* NbTe4 (niobium tetratelluride) [P4/mcc, No. 124]: r2SCAN length of lattice vector a 6.599 Å, c-axis lattice parameter 6.940 Å, theoretical density 6.631 g/cc, avg. NN distance rNN 2.900 Å, shortest Te–X distance (X in the first shell) 2.900 Å, maximum distance from Te to its first-shell neighbors 2.969 Å; vs experiment: a = 6.499, c = 6.837 Å (subcell of incommensurately modulated structure)